Calculated properties

Task: estimate the r²SCAN result for spinel CuIn₅S₈.
Answer: rms displacement along one axis at 298 K (Cu) 0.130 Å, rms displacement along one axis at 298 K (In) 0.103 Å and rms displacement along one axis at 298 K (S) 0.095 Å

Q: What does r²SCAN give for monoclinic Sc₃SiSe₂ (space group C2/c)?
A: The rms displacement along one axis at 298 K (Sc) is 0.085 Å, the rms displacement along one axis at 298 K (Si) is 0.077 Å and the rms displacement along one axis at 298 K (Se) is 0.078 Å.

Task: estimate the r²SCAN result for hexagonal Ba₃HoRu₂O₉ (space group P6₃/mmc).
Answer: rms displacement along one axis at 298 K (Ba) 0.091 Å, rms displacement along one axis at 298 K (Ho) 0.060 Å, rms displacement along one axis at 298 K (Ru) 0.057 Å and rms displacement along one axis at 298 K (O) 0.095 Å

Q: What does r²SCAN give for orthorhombic BaRhIn₂ (space group Cmcm)?
A: The rms displacement along one axis at 298 K (Ba) is 0.112 Å, the rms displacement along one axis at 298 K (Rh) is 0.105 Å and the rms displacement along one axis at 298 K (In) is 0.105 Å.

Q: What does r²SCAN give for tetragonal CaFe₄Al₈ (space group I4/mmm)?
A: The rms displacement along one axis at 298 K (Ca) is 0.076 Å, the rms displacement along one axis at 298 K (Fe) is 0.065 Å and the rms displacement along one axis at 298 K (Al) is 0.077 Å.

Q: What does r2SCAN+rVV10 give for tetragonal Ba₄HfAs₄ (space group P4₂/nmc)?
A: The rms displacement along one axis at 298 K (Ba) is 0.123 Å, the rms displacement along one axis at 298 K (Hf) is 0.095 Å and the rms displacement along one axis at 298 K (As) is 0.120 Å.

Task: estimate the r2SCAN+rVV10 result for hexagonal Sr₄OBr₆ (space group P6₃mc).
Answer: rms displacement along one axis at 298 K (Sr) 0.119 Å, rms displacement along one axis at 298 K (O) 0.105 Å and rms displacement along one axis at 298 K (Br) 0.130 Å

Q: What does r2SCAN+rVV10 give for antiperovskite K₃OI?
A: The rms displacement along one axis at 298 K (K) is 0.156 Å, the rms displacement along one axis at 298 K (O) is 0.117 Å and the rms displacement along one axis at 298 K (I) is 0.146 Å.